We ran HSE on Cu₄NbRu [No. 216] and found that its bulk modulus K is 197 GPa. When AlK₂Te₄Tl [No. 121] is calculated with GGA-PBEsol (remark: doubtful), the εs is 13.6. When Ag₅Sn [No. 5] (-2% isotropic strain within the (100) plane) is calculated with r²SCAN (remark: doubtful), the E_strained − E_unstrained is 4.974 meV per atom. When KNa₂PS₄ [No. 121] is calculated with r²SCAN, the calculated Eg (direct) is 2.982 eV. We ran r²SCAN on BaBiNiO₆ [No. 149] and found that its net spin moment is 0.11 μ_B/atom. We ran PET-OMAD-S (machine-learned potential) on Cd₂Hg₂SSe₃ [No. 156] (remark: without LO-TO splitting) and found that its top zone-centre optical mode is 251 1/cm. When C₃MoNbTa [No. 164] is calculated with LDA, the formation energy from the elements is -0.43 eV/atom. We ran r2SCAN+rVV10 on AsBiSe₃ [No. 160] and found that its formation energy from the elements is -0.23 eV/atom. We ran HSE on Cd₃O₄Sr [No. 221] and found that its calculated electronic band gap is 1.00 eV. When Bi₂PbZn [No. 122] is calculated with HISS (remark: without LO-TO splitting), the top zone-centre optical mode is 171 1/cm. We ran PBEsol+DMFT on manganese copper nitride (Mn₃CuN) [No. 115] (lattice parameters set to Mn₃GaN values) and found that its largest long-lived d-shell local moment in the paramagnetic state is 2.253 Bohr magnetons and its maximum instantaneous local moment of a d shell is 2.853 Bohr magnetons. We ran r2SCAN+D3(BJ) on CsI₂ [No. 12] (-1% isotropic strain within the (100) plane) and found that its average ε∞ is 4.131 and its n_avg (long-wavelength limit, mean over directions) is 2.032. When AgF₆KZr [No. 149] is calculated with r²SCAN, the volume per atom is 18.4 Å^3/atom. When MgGeAs2 [I-42d] is calculated with HSE, the density is 4.144 g/cm³, the average distance from each atom to its closest neighbor is 2.483 angstrom, the unit-cell parameter a is 5.967 angstrom, the cell parameter along the c axis is 11.11 angstrom and the mean interatomic distance between germanium and its 4 nearest neighbouring atoms is 2.438 angstrom. When InTe₂Y [No. 160] is calculated with vdW-DF2, the volume per atom is 38.8 Å^3/atom. When Na4Be4AsP3 [I4mm] is calculated with r²SCAN, the unit-cell parameter a is 5.363 angstrom, the cell parameter along the c axis is 13.43 angstrom, the density is 2.544 g/cm³, the average distance from each atom to its closest neighbor is 2.471 angstrom, the minimum first-shell distance around As is 2.350 angstrom and the maximum distance from As to its first-shell neighbors is 2.350 angstrom.